First-principles data

Crystal	System	Theory	Remark	Result
H/Si(100)-(2×1) with H-Si-Si-H dimers	etch step (*Si)2(*SiH)SnF + HF(g) + H2O(g) → (*Si)2SnF2 + *SiH2 + H2O(g) (HF breaking the Sn-Si dimer bond, with H2O as the proton's relay; Sn in place of the reacting Si atom), supercell cross-section 1.18 nm²	r2SCAN+rVV10	its k-points omit Γ, so the gap may be too wide	vacuum-aligned lowest unoccupied level of the product slab, free of gaseous products -4.05 eV
amorphous TiO2 with 4.1 OH per 100 Å² of surface	reaction [C4H9S]* + Hf(NMe2)4 → NMe2* + [C4H9S]Hf(NMe2)3 (Hf(NMe2)4 = tetrakis(dimethylamido)hafnium) at a full inhibitor layer of butanethiol (bound by BuSH + OH* → C4H9S* + H2O; 2.7 per nm²), less one molecule per cell,, 1.46 nm² supercell, gas pressure 10 Pa	transition-state theory on optB88-vdW//r2SCAN+rVV10	not checked against measurements; no saddle was found; one patch of a glass that a learned potential made; the adsorbed product is only the whole precursor, with a bridging ligand; the products lie above the transition state; with estimated vibrations	common logarithm of the net per-site reaction rate in s⁻¹ at 150 °C, competition from other reactions ignored -1.5; common logarithm of the net per-site reaction rate in s⁻¹ at 250 °C, competition from other reactions ignored 2.7; common logarithm of the net per-site reaction rate in s⁻¹ at 350 °C, competition from other reactions ignored 3.0
adsorption system of CCl4 on hydroxylated Al2O3(0001) (α phase), 15.3 bridging OH nm^-2	adsorbed as the whole molecule, 0.73 per square nanometre	HSE06-D3//r2SCAN+rVV10	not checked against measurements	adsorption energy, defined as E(adsorbate/surface) − E(surface) − E(free adsorbate) -0.49 eV
methylated amorphous SiO2 (a model of SiOCH), with 2.8 Si-CH3 and 1.4 OH per nm²	H2 adsorbed on a full inhibitor layer of methanesulfonic acid (bound by MeSO3H + OH* → CH3SO3* + H2O; 0.7 per nm²), 1.45 nm² cell	r2SCAN+rVV10	this method missed its lab check on layers' densities and losses; one patch of a glass that a learned potential made; the slab may have a lower form	molecular adsorption energy, E(surface + molecule) − E(surface) − E(molecule) -0.07 eV